Within HLE16, Ba₂AgCuTe₂F₂ [No. 115] is found to have a calculated band gap of 2.7 eV.
Ba2InO4 [I4/mmm] was studied in SCAN+rVV10, where its calculated band gap equals 0.0 eV.
Within DFT (PBEsol), AgRh2CoAl4 [R-3m] is found to have a calculated band gap of 0.0 eV.
Within hybrid DFT (HSE06), H4SnNBr3 [R3] is found to have a calculated band gap of 2.8 eV.
Within HLE17, C₁₀H₈I₂N₂Pt [No. 15] (at 0.5 GPa) is found to have a calculated band gap of 1.8 eV.
HfPdAu [I4mm] was studied in hybrid DFT (HSE06), where its calculated band gap equals 0.0 eV.
Mn2Fe3Pt2Ni [Pmm2] (at 9 GPa) was studied in PBEsol+DMFT (remark: not the ground state), where its calculated band gap equals 0.0 eV.
KYbS2 [P63/mmc] was studied in hybrid DFT (HSE06) (remark: doubtful: two programs disagree under PBEsol; 4f levels left out), where its calculated band gap equals 3.4 eV.
VNi₇Ge₂ [No. 139] (at 6 GPa) was studied in hybrid DFT (HSE06), where its calculated band gap equals 0.0 eV.
Ag₂ZnSnSTe₃ [No. 8] was studied in hybrid DFT (HSE06), where its calculated band gap equals 0.4 eV.
Within DFT (PBEsol), CdZr₃C₂ [No. 194] is found to have a calculated band gap of 0.0 eV.
Within hybrid DFT (HSE06), FeIr6Cu [P4/mmm] (-3.6% uniaxial strain along [110]) is found to have a calculated band gap of 0.0 eV.
Ni₂Cu₂Al₃ [No. 107] was studied in hybrid DFT (HSE06), where its calculated band gap equals 0.0 eV.
Within hybrid DFT (HSE06), Ta₄ReTe₁₀ [No. 8] (+2% biaxial strain in the (001) plane) is found to have a calculated band gap of 0.0 eV.
Pd₃TaTeSe₇ [No. 6] (+2.4% uniaxial strain along [001]) was studied in r2SCAN+D3(BJ), where its calculated band gap equals 0.0 eV.
V₄Pd [No. 69] (at 8 GPa) was studied in hybrid DFT (HSE06), where its calculated band gap equals 0.0 eV.
Within r2SCAN0, LaScOS₂ [No. 129] is found to have a calculated band gap of 1.7 eV.
rock-salt TaC [Fm-3m] was studied in MGGAC, where its calculated band gap equals 0.0 eV.
Within hybrid DFT (HSE06), BaLa₂SnO₆ [No. 148] is found to have a calculated band gap of 5.1 eV.
Ti3Cu7 [C2/m] (on the lattice of Ti3Al7) was studied in DFT (PBEsol), where its calculated band gap equals 0.0 eV.
Within HSE12, NaBa2Sr2B3N6 [Fmmm] (on the lattice of NaSr2Pb2B3N6) is found to have a calculated band gap of 3.6 eV.
Within HSEsol, TiRhPtZn [No. 119] is found to have a calculated band gap of 0.0 eV.
When Bi (phase not stated) is measured, the band gap is 0.8 eV (monolayer, planar honeycomb bonded to SiC(0001), topologically nontrivial gap). bismuth-IV (-2.25% biaxial strain in the (010) plane) was studied in mBEEF, where its calculated band gap equals 0.0 eV.
CaIn2CdCl6 [R3] was studied in HLE16, where its calculated band gap equals 3.8 eV.
Within HISS+SOC, CHN5Te3 [Cc] is found to have a calculated band gap of 0.0 eV.
Within TASK, In₃GaS₄ [No. 8] (-2% biaxial strain in the (100) plane) is found to have a calculated band gap of 2.4 eV.
CsCoC4O4 [I-4] (-1.5% biaxial strain in the (001) plane, other dimensions held) was studied in hybrid DFT (HSE06), where its calculated band gap equals 5.0 eV.
Within hybrid DFT (HSE06), CuHg₂InS₄ [No. 8] (-2.4% biaxial strain in the (100) plane) is found to have a calculated band gap of 0.6 eV.
InRuGa [No. 63] was studied in SCAN, where its calculated band gap equals 0.0 eV.
Within DFT (LDA), Mn₃Pd [No. 115] is found to have a calculated band gap of 0.0 eV.
Al6GaP4As3 [R3m] was studied in hybrid DFT (HSE06), where its calculated band gap equals 1.8 eV.
VB₃ [No. 166] was studied in AM05, where its calculated band gap equals 0.0 eV.